Calculations on Mg2Al3CrS8 in R-3m with Boltzmann equation in r2SCAN yield a coherence fraction κC/(κP + κC) at 300 K from r2SCAN BTE calculations of 3.45 % and a mean relative phonon linewidth at 300 K (BTE, r2SCAN) of 1.06 %.
With r2SCAN+rVV10, we obtain for bismuth tellurium bromide in Pmmn a shear modulus of elasticity of 9 GPa and an E-modulus of 23 GPa.
With r2SCAN, we obtain for K2InSb in Cmcm an atomic volume of 36.3 Å³ per atom.
With r2SCAN, we obtain for Y3GaO6 in Cmc2_1 a lattice contribution to the thermal conductivity at 300 K, maximized over direction (Boltzmann equation, r2SCAN functional) of 7.23 W m-1 K-1.
Calculations on normal spinel cobalt gallate (temperature: 300, mass of: Ga, mass: 52.0) with Boltzmann equation in r2SCAN+U, with Ga's mass set to 52 yield an average phonon linewidth-to-frequency ratio at 300 K from the r2SCAN+U Boltzmann transport equation with the mass of one element modified of 1.44 %, a fraction of κL due to wave-like tunneling at 300 K from the r2SCAN+U Boltzmann transport equation with one element's atomic mass altered of 3.76 %, a four-phonon scattering fraction for heat-carrying phonons at 300 K (BTE, r2SCAN+U, one element's mass changed) of 3.3 % and a phonon mean free path at 50% cumulative lattice thermal conductivity at 300 K (BTE, r2SCAN+U, one element's mass changed) of 136.0 nm.
With r2SCAN, we obtain for antiperovskite Ti3InC in Pm-3m a shear modulus of elasticity of 99 GPa and an E-modulus of 245 GPa.
With HSE06, we obtain for MgZn3O4 in Cm a formation energy of -1.84 eV/atom.
Calculations on CuP3O9 in P2_12_12_1 with r2SCAN+U yield a K0 of 53 GPa.